A tellurium-on-sulfur substitution (5-fold site) in SrSnS3 (Cmcm) (1 out of 18) was studied in evGW0@r2SCAN, where its computed largest gap near EF equals 1.065 eV and its computed HOMO-LUMO energy gap ΔEHL equals 1.065 eV.